O vacancy near the a-Al2O3/SnO(001) interface, 1.1 Å into the amorphous Al2O3 from interface 1, total charge +1, reaction: H in the O vacancy → the vacancy + H on a nearby anion
functional: HISS
remark: one path at one site in one model; not checked against measurements
forward reaction barrier: 2.28 eV
reverse reaction barrier: 1.69 eV
reaction energy, ΔE: 0.59 eV

aqueous half-reaction [MoO3Cl]⁻ + 2 H2O + H⁺ + e⁻ ⇌ [MoOCl(OH)3(H2O)]⁻
functional: PBE0-D3(BJ)/SMD//B3LYP-D4 with no outer waters
remark: the same calculation in ωB97M-V/SMD missed its lab check; the method's mean absolute error on like measurements is 0.38 V
standard reduction potential vs. SHE: -0.20 V

the reaction CCHCHCHC* → CHCHCHC* + C* on Ru(0001) precovered with 3.9 N per nm², 1.02 nm² cell
functional: optB88-vdW//rev-vdW-DF2
remark: the same calculation in rev-vdW-DF2 missed its lab check on clean surfaces' barriers; the layer rearranges into a higher form than its reference, and a lower one may exist; the search may have missed a lower arrangement of the layer
E_TS − E_IS, with the adsorbed reactant as initial state: 1.84 eV
reverse activation barrier from the separately adsorbed products: 0.64 eV
transition-state energy relative to that on the clean surface, both referenced to the gas phase: 1.18 eV

gas-phase reaction TiI4 + H2O → TiI3(OH) + HI
functional: ωB97M-V//PBE0-D3(BJ)
remark: not checked against measurements; the barrier from the reactants' complex may be much higher
single-step enthalpy barrier at 298 K from separated reactants: 42.1 kJ mol⁻¹
Δ‡G (one step, 298 K, 1 bar, from separated reactants): 78 kJ mol⁻¹
Δ‡G (one step, 500 K, 1 bar, from separated reactants): 104 kJ mol⁻¹
Δ‡G (one step, 700 K, 1 bar, from separated reactants): 130 kJ mol⁻¹

Mo/Cu(110) (single adatom, 3% biaxial tensile strain)
functional: r2SCAN+rVV10
remark: this method missed its lab check on metal adatoms; one such structure, met by chance
atomic adsorption energy with respect to the isolated atom, once incorporated into or reconstructing the surface: -3.583 eV

amorphous Ga-Zn oxide (Ga:Zn = 1:5), Zn atom (bonded to 5 O at 1.97 to 2.38 Å), defect-free, quenched sample 2
functional: r2SCAN with semicore states
remark: such values missed their lab check; a learned potential made the glass
nuclear quadrupole coupling constant C_Q of ⁶⁷Zn: -14.4 MHz

gaseous bis(tert-butylimido)bis(dimethylamido)molybdenum (Mo(NtBu)2(NMe2)2), C atom (bonded to N and 3 C; one of 2 alike), free gas-phase molecule
functional: r2SCAN+rVV10
bond length d(C-N): 1.44 angstrom
length of the C–C bond: 1.53 angstrom

zincite (ZnO), Ni_{Zn} center, charge +1, spin 3/2, about C3v symmetry, nucleus: Zn with 4 O at 1.95 to 2.03 Å, 3.25 Å from the atom with the most spin, mean of 6 alike
functional: HSE
C_Q(⁶⁷Zn): 11.3 MHz
EFG asymmetry parameter η: 0.21
integrated spin magnetization in the atom's Voronoi volume: 0.004 electrons
l = 0 projected spin population in the atom's PAW sphere: -0.001 electrons
d-orbital spin population in the atom's PAW sphere: 0.004 electrons

aqueous half-reaction [Pd(OH)4(H2O)2] + 2 H⁺ + 2 e⁻ ⇌ [Pd(OH)2(H2O)2] + 2 H2O
functional: PBE0-D3(BJ)/SMD//B3LYP-D4 with no outer waters
remark: the same calculation in ωB97M-V/SMD missed its lab check; the method's mean absolute error on like measurements is 0.38 V
standard reduction potential vs. SHE: 1.55 V

O in place of one Ni atom in the top plane of the ferromagnetic Ni(100) surface, O relaxes off the site
functional: rev-vdW-DF2
O height above the topmost atoms of the clean surface: 0.90 angstrom
O displacement from the ideal lattice site: 2.16 angstrom
minimum O–Ni interatomic distance: 1.83 angstrom
Bader net atomic charge Q(O): -0.86 e
change in the slab's magnetic moment: -0.7 μB
maximum relaxation distance of any host atom: 0.15 angstrom

L12 NbRu3, r2SCAN lattice parameters and atomic positions
functional: r2SCAN + spin-orbit coupling
ρ₀λ product (constant mean free path approximation): 4.92 ×10⁻¹⁶ Ω m²

Mn5Si3-type Zr5Si3 in P63/mcm, r2SCAN structure
functional: r²SCAN
ρλ along the a axis at constant λ: 32.3 ×10⁻¹⁶ Ω m²
resistivity–mean free path product for transport along c, constant-λ approximation: 18.7 ×10⁻¹⁶ Ω m²
ρλ (constant λ, from direction-averaged σ): 26.0 ×10⁻¹⁶ Ω m²